DFT results

According to PBE+D3(BJ), Ca$_{2}$CuO$_{2}$Br$_{2}$ (I4/mmm, tetragonal) has an average DOS within approximately ±0.2 eV of the Fermi level of 0.126 states/eV per atom.

At the PBE level, Ni$_{3}$Al$_{4}$ (C2/m, monoclinic) shows a lattice parameter a of 11.41 Å, a lattice parameter b of 3.883 Å, a lattice constant c of 4.798 Å, a mass density of 4.657 g/cm3, an avg. NN distance r$_{NN}$ of 2.417 Å and an interaxial angle β in the conventional cell of 107.7 deg.